With r²SCAN+SOC, we obtain for BaZrCu (space group P4/nmm, no. 129) (constrained to the BaZrPt lattice) a computed band gap of 0.0 eV. With DD-RSH-CAM, we obtain for CdHgZn3S5 (space group Imm2) (on the lattice of CdHgZn3Se5) a computed band gap of 2.1 eV. With DFT-LDA, we obtain for MgTiCuZn (space group F-43m, no. 216) (P = 20 GPa) a volume of 13 Å³/atom. With HSE06 hybrid DFT, we obtain for AlGa3TiO8 (space group Cm, no. 8) (P = 5 GPa) a computed smallest direct gap of 4.390 eV. With evGW0@r²SCAN, we obtain for TeSeO6 (space group R-3, no. 148) (uniaxial strain ∥ [0001]: +1.2%) a computed smallest direct gap of 2.929 eV. Calculations on Ge6Se2Te3S (space group C2) with optB86b-vdW (remark: doubtful: it includes the strain energy of another functional's geometry) yield a formation energy of -0.2 eV/atom. Calculations on β-Al2TiO5 (space group Cmcm, no. 63) with DFT (PBEsol) yield a computed band gap of 3.0 eV. With rev-vdW-DF2, we obtain for ZrTiMoPd (space group F-43m) (remark: doubtful: it includes the strain energy of another functional's geometry) a formation energy of -0.4 eV/atom. Calculations on fluorite-type CoSi2 with HSE06 hybrid DFT (remark: doubtful) yield a density of states within about 0.4 eV of the Fermi level of 0.222 states/eV per atom. Calculations on TaPt2S3Se3 (space group P3m1, no. 156) ([1-100] axis strained by -2.4%, remaining dimensions unchanged) with DFT-LDA yield a density of states within about 0.2 eV of the Fermi level of 0.253 states/eV per atom. Calculations on Hf3ZrIn2 (space group P-3m1, no. 164) with HSE06 hybrid DFT yield a bulk modulus of 110 GPa. Calculations on Al5PAs2Sb2 (space group Imm2, no. 44) with DFT (PBEsol) yield an electron effective mass of 0.18 m_e. With DFT-LDA, we obtain for InGa3Sb4 (space group I-42m, no. 121) a shear modulus (Hill average) of 29.79 GPa, a Young's modulus (Hill average) of 75.34 GPa, an elastic constant C11 of 81.44 GPa, an elastic constant C12 of 39.43 GPa, an elastic constant C13 of 39.29 GPa and an elastic constant C33 of 80.69 GPa. With r²SCAN+SOC, we obtain for Pd3Pt5In4 (space group P-1, no. 2) (remark: doubtful: it includes the strain energy of another functional's geometry) an energy of mixing from Pd2In and Pt2In in the C2/m structure of -20.65 meV/atom. With HSE06 hybrid DFT, we obtain for CdPbGeO4 (space group Pmc2_1, no. 26) (+1.6% isotropic strain within the (100) plane) a volume of 14 Å³/atom. With r²SCAN+SOC, we obtain for Zr2WGe2Si4 (space group C222, no. 21) (constrained to the Ta2WGe2Si4 lattice) a density of states within about 0.2 eV of the Fermi level of 0.213 states/eV per atom.